First-principles data

Task: estimate the WC result for C40 vanadium disilicide (space group P6_222, #180) (+1% (11-20) biaxial strain).
Answer: density of states within about 0.2 eV of the Fermi level 0.596 states/eV per atom

Task: estimate the CHGNet 0.3.0 (machine-learned potential) result for the lanthanum scandium aluminum oxide LaScAl2O6 (space group P4/mmm, #123).
Answer: volume 10.3 Å³/atom

Task: estimate the MACE-MPA-0 (machine-learned potential) result for the magnesium lead tin selenide MgPbSnSe3 (space group P3m1, #156).
Answer: bulk modulus 50 GPa

Q: What does MACE-MPA-0 (machine-learned potential) give for the iridium indium boride Ir3InB (space group R-3m, #166)?
A: The volume is 14.8 Å³/atom.

Task: estimate the PBEsol result for the Pd-Au compound PdAu8 (space group I4/mmm, #139).
Answer: energy of formation -0.04 eV/atom

Task: estimate the AM05 result for the zirconium ruthenium silicide Zr4RuSi4 (space group C2/m, #12).
Answer: density of states within about 0.2 eV of the Fermi level 0.477 states/eV per atom

Q: What does PET-OMat-S (machine-learned potential) give for the Sr-Ni-Pt-Sn compound SrNiPtSn2 (space group P4/nmm, #129)?
A: The lowest optical phonon at the zone centre (negative if imaginary) is -40.25 cm⁻¹.

Q: What does PBEsol+SOC give for Sc2SbO2 (space group I4/mmm, #139)?
A: The density of states within about 0.2 eV of the Fermi level is 0.122 states/eV per atom.

Q: What does r²SCAN give for ordered ZnS0.2Te0.8 (space group Imm2, #44)?
A: The energy of formation is -0.62 eV/atom.

Q: What does PBEsol give for the cobalt tungsten fluoride CoWF6 (space group R-3, #148)?
A: The net moment is 0.12 μB/atom.

Q: What does SCAN+rVV10 give for ordered SnS0.5Te0.5 (space group P4/mmm, #123)?
A: The volume is 28.1 Å³/atom.

Task: estimate the r²SCAN result for ZrSnSi2O8 (space group I-4, #82) (ε_biax = +3% in the (001) plane, all other strains zero).
Answer: median energy of the optical transitions 9.309 eV, energy relative to the unstrained cell 31.21 meV/atom and mean in-plane stress, positive in tension 16.41 GPa